Calculated properties

Ag<sub>2</sub>InAlTe<sub>4</sub>(100) slab in Pc by r²SCAN -> specific surface energy 0.27 J m⁻²
KNbS<sub>2</sub>(0001) slab in R3m by r²SCAN (remark: may be polar) -> specific surface energy 0.55 J m⁻²